Task: estimate the r²SCAN result for Au1 In2 Pd8 in #12.
Answer: nearest-neighbour Pd–In distance 2.70 Å and nearest-neighbour Pd–Au distance 2.73 Å

Task: estimate the r²SCAN result for Au5 Pd1 Zn6 in #65.
Answer: nearest-neighbour Pd–Zn distance 2.65 Å and nearest-neighbour Au–Zn distance 2.67 Å

Task: estimate the r²SCAN result for Pd6 Sc1 Ti5 in #71.
Answer: nearest-neighbour Ti–Pd distance 2.67 Å and nearest-neighbour Sc–Pd distance 2.75 Å

Q: What does r²SCAN give for Fe1 Pt9 Sc2 in #123?
A: The nearest-neighbour Fe–Pt distance is 2.74 Å, the closest Pt–Pt contact distance is 2.74 Å and the nearest-neighbour Sc–Pt distance is 2.79 Å.

Task: estimate the r2SCAN+U+rVV10 result for Na6NiI8 in Fm-3m.
Answer: nearest-neighbour Ni–I distance 2.84 Å and nearest-neighbour Na–I distance 3.16 Å

Q: What does r2SCAN+U+rVV10 give for Br9 Cd2 Cs3 Mn1 in #164?
A: The nearest-neighbour Mn–Br distance is 2.68 Å, the nearest-neighbour Cd–Br distance is 2.75 Å and the nearest-neighbour Cs–Br distance is 3.85 Å.

Q: What does r²SCAN give for HfZrSnN in P-6m2?
A: The nearest-neighbour Hf–N distance is 2.23 Å, the nearest-neighbour Zr–N distance is 2.31 Å, the nearest-neighbour Hf–Sn distance is 3.03 Å and the nearest-neighbour Zr–Sn distance is 3.07 Å.

Q: What does r2SCAN+rVV10 give for As1 Ba2 Rh1 in #11?
A: The nearest-neighbour Rh–As distance is 2.52 Å and the nearest-neighbour Ba–Rh distance is 2.97 Å.

Task: estimate the r²SCAN result for Nb7 Ta2 in #12.
Answer: closest Nb–Nb contact distance 2.82 Å and nearest-neighbour Ta–Nb distance 2.86 Å

Task: estimate the r²SCAN result for Rb2NiOs3O12 in C2.
Answer: nearest-neighbour Os–O distance 1.78 Å, nearest-neighbour Ni–O distance 1.95 Å and nearest-neighbour Rb–O distance 3.01 Å

Task: estimate the r²SCAN result for Cr2 K3 Mn1 S6 in #12.
Answer: nearest-neighbour Mn–S distance 2.40 Å, nearest-neighbour Cr–S distance 2.44 Å and nearest-neighbour K–S distance 3.08 Å

Q: What does r²SCAN give for Bi2 Te1 Ti8 in #12?
A: The closest Ti–Ti contact distance is 2.72 Å, the nearest-neighbour Ti–Te distance is 2.78 Å and the nearest-neighbour Ti–Bi distance is 2.87 Å.

Q: What does r2SCAN+rVV10 give for Bi1 In4 in #12?
A: The closest In–In contact distance is 3.09 Å and the nearest-neighbour In–Bi distance is 3.21 Å.

Task: estimate the r²SCAN result for Pt2 Rh1 Zn8 in #71.
Answer: nearest-neighbour Rh–Zn distance 2.57 Å, nearest-neighbour Pt–Zn distance 2.60 Å and closest Zn–Zn contact distance 2.62 Å

Task: estimate the r²SCAN result for Ca5 P8 in #12.
Answer: closest P–P contact distance 2.15 Å and nearest-neighbour Ca–P distance 2.87 Å

Q: What does r²SCAN give for Nb2Ir2Au in P4/mbm?
A: The nearest-neighbour Nb–Ir distance is 2.63 Å and the closest Au–Au contact distance is 2.92 Å.

Q: What does r²SCAN give for Cu1 Ni3 Rh3 in #176?
A: The closest Ni–Ni contact distance is 2.48 Å, the nearest-neighbour Ni–Rh distance is 2.54 Å and the nearest-neighbour Rh–Cu distance is 2.60 Å.

Q: What does r²SCAN give for Ti2MoB2 in P4/mbm?
A: The closest B–B contact distance is 1.79 Å, the nearest-neighbour Ti–B distance is 2.39 Å and the nearest-neighbour Mo–B distance is 2.46 Å.

Q: What does r2SCAN+U give for Mg14MnVO16 in P4/mmm?
A: The nearest-neighbour Mg–O distance is 2.06 Å, the nearest-neighbour Mn–O distance is 2.12 Å and the nearest-neighbour V–O distance is 2.12 Å.

Q: What does r²SCAN give for Ir2 La1 P1 in #63?
A: The nearest-neighbour Ir–P distance is 2.32 Å and the nearest-neighbour La–Ir distance is 3.02 Å.

Q: What does r²SCAN give for Ba3 Ca3 Mn2 N8 in #19?
A: The nearest-neighbour Mn–N distance is 1.70 Å, the nearest-neighbour Ca–N distance is 2.35 Å and the nearest-neighbour Ba–N distance is 2.55 Å.

Q: What does r2SCAN+rVV10 give for Br6 Pb2 Pd1 in #14?
A: The nearest-neighbour Pd–Br distance is 2.46 Å and the nearest-neighbour Pb–Br distance is 2.97 Å.

Task: estimate the r2SCAN+rVV10 result for Br1 Cl6 K1 in #12.
Answer: closest Cl–Cl contact distance 2.04 Å, nearest-neighbour Br–Cl distance 2.40 Å and nearest-neighbour K–Cl distance 3.14 Å

Q: What does r2SCAN+rVV10 give for C10H8Cl2O3 in Cc?
A: The nearest-neighbour H–O distance is 1.00 Å, the nearest-neighbour C–H distance is 1.08 Å, the nearest-neighbour C–O distance is 1.24 Å, the closest C–C contact distance is 1.37 Å and the nearest-neighbour C–Cl distance is 1.73 Å.